First-principles data

A C atom (in C4H10AlO4; bonded to 3 H and C; one of 2 alike) of the adsorbed product of the step O-AlMe(OiPr)* + O3 → O-Al(OiPr)(OOOMe)* (earlier: AlMe2(OiPr) monomer binds at O-H and loses Me as CH4) on α-cristobalite SiO2(101) with 4.9 single silanols per nm² (coverage 0.61 per nm²) was studied in r²SCAN+rVV10 (remark: the product may have lower forms), where its internuclear distance of the carbon-hydrogen bond equals 1.09 angstrom, its d(C–C) equals 1.52 angstrom and its height along the surface normal, measured from the adsorbate-free slab's topmost heavy atom equals 1.5 angstrom. Within DFT (r2SCAN), the (H$_{i}$ + C$_{O}$) complex in β-gallia (charge -1, on the O site with 3 Ga at 1.84 to 1.94 Å) is found to have a Bader partial charge q on one gallium atom lying 2.1 Å from the defect center of 1.66 e, a 2-atom average of the Ga net atomic charge (Bader) at 2.2 Å from the defect center of 1.80 e, a 2-atom average of the O net atomic charge (Bader) at 2.6 Å from the defect center of -1.30 e, a 2-atom average of the O net atomic charge (Bader) at 2.7 Å from the defect center of -1.31 e, a 2-atom average of the Ga net atomic charge (Bader) at 2.8 Å from the defect center of 1.90 e and a Bader partial charge q on one oxygen atom lying 3.0 Å from the defect center of -1.31 e. The reaction Mo(CO)6 → Mo(CO)5* + CO at a full inhibitor layer of 1-octanethiol (bound by OctSH + OH* → C8H17S* + H2O; 4.5 per nm²) on amorphous Al2O3 with 7.2 OH per nm² (1.11 nm² cell, gas at 10 Pa) was studied in transition-state theory on HSE06-D3(BJ)//r²SCAN+rVV10 (remark: not checked against measurements; from a constrained structure, not a true saddle; one patch of a glass that a learned potential made; the slab has a lower form; with estimated vibrations), where its log10 of the first-order rate constant for reaction of the adsorbed species, in s⁻¹, at 250 °C equals -32.0. Interstitial H next to interstitial O in beta-Si3N4 in P63/m (net spin 1 μB at charge -2 and 0 μB at charge -3, in a metastable form at charge -3) was studied in DD-r²SCAN (remark: one charge is never the lowest (negative U); the pair isn't bound at some charges; such values missed their lab check), where its vertical defect-to-conduction-band transition energy, initial charge -3 equals 2.66 eV and its photon energy of vertical emission on hole capture at charge -3, if radiative equals 4.29 eV. Within PBE0-D3(BJ), gaseous Mo(OtBu)5 is found to have a dipole moment μ of 1.94 D, an E$_{HOMO}$ of -5.24 eV, a calculated ε$_{LUMO}$ − ε$_{HOMO}$ of 3.40 eV, a zero-point vibrational energy of 1653.1 kJ mol⁻¹, a standard molar entropy at 298 K of 883 J/(mol K) and a harmonic wavenumber of the strongest infrared band of 972 cm^-1. An O atom (bonded to 1 In and 3 Zn; 3.30 Å from the defect) at an O vacancy (charge +2; the missing O was bonded to 1 In, 1 Ga and 2 Zn; nearest metals Zn at 1.9 Å, Ga at 2.0 Å, In at 2.0 Å, Zn at 2.7 Å and Zn at 3.7 Å) in non-crystalline In–Ga–Zn oxide with [In]:[Ga]:[Zn] = 2:1:1 was studied in HSE06 on r²SCAN geometries (remark: such values missed their lab check; a learned potential made the glass; includes a lasting rearrangement of the glass), where its electric quadrupole coupling constant C_Q of the O-17 nucleus equals 1.76 MHz. Nd-substituted m-phase HfO$_2$ (P21/c) with a Nd cation fraction of 6.25% and a compensating O-vacancy fraction of 1.56% (clamped to the polar phase's (001) plane at +2% biaxial strain, in its own lowest orientation, one quasi-random Hf30Nd2O63 cell) was studied in DFT (LDA) (remark: not checked against measurements), where its mean static dielectric constant at fixed strain equals 17.7, its out-of-plane static dielectric constant at constant strain, long and twofold axes lying in the film plane equals 20.2, its mean high-frequency relative permittivity equals 4.93, its minimum principal value of the static relative permittivity tensor at fixed strain equals 14.9, its intermediate principal value of the clamped static dielectric tensor equals 17.9 and its highest principal static k value at fixed strain equals 20.2. Within PBE0-D3(BJ)//ωB97X-D3(BJ), electron-impact cracking of WF$_5$(NH$_2$) gas to WF$_5$⁺ + NH$_2$ + 2e⁻ (remark: not checked against measurements) is found to have a thermochemical threshold at 0 K of 12.33 eV. a carbon dangling bond (C on a top-layer Si site, with three C neighbors) near the interface between SiO$_2$ and the polar faces of 4H-SiC (model 4) (0.9 Å into the 4H-SiC from interface 1, the Si face, (0001), of 4H-SiC against SiO2, total charge 0, reaction: C-H + HF → C-F + H2) was studied in hybrid DFT (HSE06) (remark: one path at one site in one model; an end point may not be fully relaxed; not checked against measurements), where its reaction energy ΔE$_r$ (E$_{FS}$ − E$_{IS}$) equals 1.07 eV. Within rev-vdW-DF2//r²SCAN+rVV10, the removal of one surface atom as SiBr4(g) on initially clean Si(100)-p(2×2) with buckled dimers after adsorption of 6.8 HBr molecules per nm² (1.18 nm² cell) (remark: not checked against measurements; a rebuilt layer, which a real surface needn't reach; an upper bound) is found to have a lowest removal energy found among the sites, with any ligands supplied by the surface of 3.00 eV. H interstitial in amorphous In-Ga-O (In:Ga = 1:5) (180-atom sample no. 5) was studied in HSE06 (relaxed in HSE06) (remark: a learned potential made the glass; the activation energy is too high, to judge by measurements), where its long-range migration enthalpy E$_m$ from the ground-state site, q = +1 equals 1.38 eV. Within r²SCAN molecular dynamics, the recoil ejection of Br from the surface of initially clean Cu(111) with 1.5 Br atoms added per nm² (kick along the outward normal to the Br atom, which has 3 Br-Cu bonds to the surface and is outermost, 0.66 nm² cell at 0 K, one trajectory after a recoil of 3.488 eV) is found to have a vertical rise Δz of Br at 21.04 fs of 0.59 angstrom, a vertical rise Δz of Br at 39.23 fs of 1.03 angstrom, a vertical rise Δz of Br at 65.46 fs of 1.56 angstrom, a vertical rise Δz of Br at 92.57 fs of 2.00 angstrom and a vertical rise Δz of Br at 134.42 fs of 2.55 angstrom. the Ru–Xe pair (neutral atoms, isolated) (lowest electronic state found, spin-unrestricted) was studied in scalar-relativistic r²SCAN, where its net number of unpaired electrons at 1.6 Å equals 2, its net number of unpaired electrons at 1.8 Å equals 2, its net number of unpaired electrons at 2 Å equals 2, its net number of unpaired electrons at 2.2 Å equals 2, its net number of unpaired electrons at 2.4 Å equals 2 and its net number of unpaired electrons at 2.6 Å equals 4. Within r²SCAN ΔSCF on HSE06 geometries, a Si atom (bonded to 1 H at 1.53 Å, 2 O at 1.67 to 1.68 Å and 2 Si at 2.37 to 2.58 Å; bonded to the added H; 0.4 Å into the Si0.75Ge0.25 from the interface) at interstitial H (charge -1; 0.7 Å into the amorphous SiO2 from the interface) in a stack of SiO$_2$ on Si$_{0.75}$Ge$_{0.25}$(001) biaxially strained to the Si lattice constant (remark: atoms' shifts narrowly missed their lab check; one small model of the interface; the alloy is an ordered stand-in; the frozen core made Si's shifts 12% too large in test molecules) is found to have a Si 2p core-level shift (CLS) referenced to the same atom in the defect-free cell of -0.86 eV. Within hybrid DFT (HSE06), N on O's site in amorphous In-Ga-Zn oxide (In:Ga:Zn = 1:3:2) (at an O site originally bonded to Ga at 1.82 Å, Ga at 1.88 Å, Zn at 1.94 Å, Fermi level at the conduction band minimum, against ½N2 and ½O2) (remark: a learned potential made the glass; not checked against measurements, and a related check on crystals missed; one site in one model) is found to have an E$_{form}$, charge state +1 of 5.95 eV and an E$_{form}$, charge state -1 of 3.61 eV. Within HSE06 on r²SCAN geometries, a Ga atom (neighbours O at 1.83, 1.85 and 1.86 Å; H at 1.64 Å; nearest metal Zn at 2.83 Å; 1.64 Å from the defect) at an O vacancy holding two H (charge 0; as two H on metals; the missing O was bonded to 2 In, 1 Ga and 1 Zn; nearest metals Ga at 1.8 Å, In at 2.2 Å, In at 2.3 Å, Zn at 2.3 Å and In at 3.6 Å) in amorphous InGaZnO$_4$ generated with a cooling rate of 270 K/ps (remark: such values missed their lab check; a learned potential made the glass) is found to have a quadrupole interaction constant C_Q of the ⁷¹Ga nucleus of 14.8 MHz and a η$_Q$ of 0.66.